Computed values

trigonal SrPtPdO$_6$ (11$\bar{2}$0) surface [No. 149], 5.2 Å film / r2SCAN+rVV10 / surface formation energy 1.36 J/m²
Pt2AuZn6 [C2/m], (010) surface, 7.6 Å film / r2SCAN+SOC / electronic density of states near the Fermi level (within about 0.2 eV) 0.305 states/eV per atom
monoclinic CsTlF$_2$ (001) surface [No. 12], 5.4 Å film / GGA-PBEsol / ionization energy 5.41 eV
tetragonal W$_3$S$_2$ [No. 139] / GFN1-xTB (tight binding) / electronic density of states near the Fermi level (within about 0.4 eV) 0.721 states/eV per atom
In$_5$GaTeSe$_5$, isolated sheet / GGA-PBEsol (remark: doubtful) / ionization energy 5.61 eV
rhombohedral Cs$_2$NaCoF$_6$ [No. 166], Ca$_\text{Na}$, 1 in 4 / r²SCAN (remark: doubtful: the run may have ended in a false, metastable or unconverged electronic or spin state) / largest on-site spin moment 3.185 Bohr magnetons
HfZrTaSi6 [P2], neutral Hf-on-Ta antisite, 36-atom cell / r²SCAN / average nearest-neighbor outward relaxation at the defect site 0.034 angstrom / maximum atomic displacement in the host lattice 0.043 angstrom
Ti5WZn2 [I4/mmm], (100) surface, 4.5 Å film / HSE / workfunction 4.31 eV
Nb2CuZn3 [P63/mmc], (10-10) surface, 8.7 Å film / r²SCAN / mean distance to the closest neighbouring atom 2.529 angstrom / slab thickness between the outermost nuclei 7.488 angstrom / shortest interatomic distance 2.436 angstrom
trigonal Pd$_2$Au$_3$In$_3$ [No. 157], Ag$_\text{Au}$, 1 in 9 / r2SCAN+SOC / electronic density of states near the Fermi level (within about 0.4 eV) 0.231 states/eV per atom
K2GeF6 [Fm-3m], (110) surface, 11.6 Å film / HSE / ionization energy 10.19 eV
trigonal NbW$_6$CN$_6$ [No. 156], As$_\text{N}$ (site 4 of 6), 16.7% As / GGA-PBEsol / electronic density of states near the Fermi level (within about 0.4 eV) 0.406 states/eV per atom